Simulation summary

When orthorhombic AlInSbBi (Pmm2, orthorhombic) is calculated with DFT (LDA), the bulk elastic modulus is 46 GPa.

We ran DFT (r2SCAN) on tetragonal AlMg₂Y₃ (P4/mmm, tetragonal) (lattice parameters set to Y₃Ag₂Al values) and found that its average DOS within approximately ±0.2 eV of the Fermi level is 0.837 states/eV per atom, its Drude plasma energy ħω_p averaged over directions is 2.959 eV, its basal-plane Drude plasma energy ħω_p is 3.007 eV, its intraband plasma frequency ω_p (E ∥ c) is 2.860 eV, its bulk resistivity × MFP, directional mean is 16.57 10⁻¹⁶ Ω m² and its in-plane ρλ product is 15.45 10⁻¹⁶ Ω m².

We ran hybrid DFT (HSE06) on kotulskite (PdTe) (P63/mmc) and found that its minimum optical phonon frequency ω_min at the Γ point (imaginary modes negative) is 77.63 cm^-1.

When Na2Ga2OSe3 (C2) (-0.5% uniaxial strain along [010]) is calculated with GLLB-SC, the computed direct band gap is 3.728 eV.

We ran hybrid DFT (HSE06) on TaCoPtZn (I-4m2) (remark: without LO-TO splitting) and found that its highest phonon wavenumber at q = 0 (without LO–TO splitting) is 222 cm^-1.

When orthorhombic V₅Ta (Cmmm, orthorhombic) is calculated with DFT (LDA), the computed VBM–CBM gap is 0.00 eV.

We ran G0W0+BSE on ferroelectric LN (R3c, rhombohedral) ((112̄0)-plane biaxial strain: +1%) and found that its binding energy E_bind of the lowest momentum-direct exciton is 0.684 eV, its lowest optically allowed excitonic transition energy is 5.179 eV and its refractive index at 589 nm including excitonic effects is 2.261. As measured, unstrained LiNbO3 (R3c) has a refractive index of 2.286 (single crystal, n0).

We ran LDA (VWN) on rhombohedral strontium fluorotitanate (SrTiF₆) (R3̄, rhombohedral) and found that its computed VBM–CBM gap is 4.92 eV.

We ran HISS+SOC on rhombohedral BeCd₄Te₅ (R3m, rhombohedral) (uniaxial strain ∥ [0001]: +2%) and found that its computed direct band gap is 1.614 eV.

We ran hybrid DFT (HSE06) on tetragonal RhMo₂Nb₂Ta (I4mm, tetragonal) (at a pressure of 12 GPa) and found that its computed VBM–CBM gap is 0.00 eV.

We ran r²SCAN+SOC on orthorhombic TiNbTa₂N₄ (Pmm2, orthorhombic) and found that its computed VBM–CBM gap is 0.00 eV.

When tetragonal CuRh (I4₁/amd, tetragonal) is calculated with DFT-PBEsol, the bulk resistivity × MFP, directional mean is 8.699 10⁻¹⁶ Ω m², the in-plane ρλ product is 7.869 10⁻¹⁶ Ω m², the out-of-plane (c-axis) ρλ product is 11.03 10⁻¹⁶ Ω m², the Voigt-Reuss-Hill Poisson ratio ν_VRH is 0.339, the polycrystalline longitudinal sound velocity is 5.515 km/s and the polycrystalline transverse sound velocity is 2.720 km/s.

We ran Hartree-Fock on rhombohedral Ti₂FeLiO₆ (R3, rhombohedral) (remark: not the ground state) and found that its c44 is 83.17 GPa, its maximum site-projected spin moment is 4.599 μ_B, its Voigt-Reuss-Hill Poisson ratio ν_VRH is 0.264, its polycrystalline longitudinal sound velocity is 8.822 km/s, its polycrystalline transverse sound velocity is 4.992 km/s and its Debye temperature from elastic constants is 762.7 K.

When PtH2Br2 (Cmmm) is calculated with r²SCAN+D3(BJ), the average DOS within approximately ±0.2 eV of the Fermi level is 0.136 states/eV per atom, the G_VRH is 11.13 GPa, the modulus of elasticity (Hill average) is 28.89 GPa and the Voigt-Reuss-Hill Poisson ratio ν_VRH is 0.297.

When tetragonal CuCo₂Ti₃ (P4/mmm, tetragonal) ((001)-plane biaxial strain: -3%) is calculated with EAM (force field) (remark: without LO-TO splitting), the highest phonon wavenumber at q = 0 (without LO–TO splitting) is 287 cm^-1.

When monoclinic Hf₂Sc₂O₇ (C2/m, monoclinic) is calculated with r²SCAN+D3(BJ)-ATM (remark: without LO-TO splitting), the highest phonon wavenumber at q = 0 (without LO–TO splitting) is 930 cm^-1.

When RbK2TlCl4 (P2/m) is calculated with WC, the cell volume per atom is 31.8 Å3/atom.

We ran EAM (force field) on hexagonal platinum (Pt) (P6₃/mmc, hexagonal) and found that its structural energy difference ΔE relative to the fcc phase is 7.80 meV/atom.

When cubic Rh₃IrTi₄Sb₄ (P4̄3m, cubic) is calculated with DFT-PBEsol, the electron effective mass is 0.63 m_0.

When hexagonal Sc₄CdC₂S (P6̄m2, hexagonal) is calculated with hybrid DFT (HSE06), the average DOS within approximately ±0.2 eV of the Fermi level is 0.328 states/eV per atom.

When monoclinic Ge₃SSe₂ (C2/c, monoclinic) is calculated with DFT-PBEsol, the cell volume per atom is 20.7 Å3/atom.

We ran r²SCAN+SOC on Ir2In2B (Immm) (at 1.5 GPa) and found that its cell volume per atom is 15.8 Å3/atom.

When La2YTl3Se6 (C2/m) is calculated with rVV10 (remark: doubtful: it includes the strain energy of another functional's geometry), the ΔE_mix vs. R3̄m LaTlSe₂ and R3̄m YTlSe₂ is 4.217 meV/atom.

When HfTiP (P4/nmm) is calculated with r²SCAN+SOC, the average DOS within approximately ±0.4 eV of the Fermi level is 0.494 states/eV per atom.

We ran DFT (r2SCAN) on Zr2AgCu (P4mm) (on the lattice of Ti2AgCu) and found that its ρ_ph(300 K) in the ab plane is 12.18 μΩ cm, its phonon-induced electrical resistivity in the c direction at 300 K is 12.57 μΩ cm, its EPC constant λ is 0.321 and its electron MFP at 300 K is 9.070 nm.

We ran DFT-PBEsol on ZrV3C4 (Pmmm) and found that its bulk elastic modulus is 288 GPa.

When AuCu2SbS4 (I-42m) is calculated with HSEsol, the c44 is 7.10 GPa, the Voigt-Reuss-Hill Poisson ratio ν_VRH is 0.416, the polycrystalline longitudinal sound velocity is 4.072 km/s, the polycrystalline transverse sound velocity is 1.546 km/s and the Debye temperature from elastic constants is 192.0 K.

When rhombohedral HfBi₂SrO₆ (R3, rhombohedral) (at a pressure of 4 GPa) is calculated with MACE-MPA-0+D3(BJ) (machine-learned potential), the cell volume per atom is 15.1 Å3/atom.

We ran LAK on tetragonal V₄C (I4₁/amd, tetragonal) (remark: doubtful: it includes the strain energy of another functional's geometry) and found that its formation energy per atom is -0.24 eV/atom.

When hexagonal Al₃InTe₄ (P6₃mc, hexagonal) is calculated with HSE06+D3(BJ), the formation energy per atom is -0.38 eV/atom.

When orthorhombic Al₇Ag (Cmmm, orthorhombic) (lattice parameters set to CuAl₇ values) is calculated with DFT (LDA), the average DOS within approximately ±0.2 eV of the Fermi level is 0.328 states/eV per atom.

We ran HSE12s on cubic MoCo (Pm3̄m, cubic) (remark: not the ground state) and found that its computed VBM–CBM gap is 0.00 eV.